First-principles data

Crystal; Space group; System; Functional; Result
TaIrSi; Pnma; -; r2SCAN; theoretical band gap E_g 0.00 eV
MnGaGe; P4/nmm; (111) face; BEEF-vdW, on RPBE's structures; "O adsorption energy (BEEF-vdW) -0.64 eV; N adsorption energy (BEEF-vdW) -0.05 eV; BEEF-vdW adsorption energy difference (N minus O) 0.59 eV"
Cd5TeSe4; R3m; (11-23) face; r2SCAN; specific surface energy 0.40 J/m²
Hf3OsCu2; P-3m1; (10-10) surface; r2SCAN; work function 3.63 eV